compound & theory & remark & reaction enthalpy at 298 K [kJ/mol] \\
\hline
gas-phase reaction Hf(MeCp)2Me(OMe) + HF → Hf(MeCp)MeF(OMe) + MeCpH & CCSD(T)//PBE0-D3(BJ) & not checked against measurements & -43.8 \\
the gas-phase reaction Ti(CH3)Cl3 → TiCl3 + CH3 & r2SCAN+rVV10//PBE0-D3(BJ) & - & 227.7 \\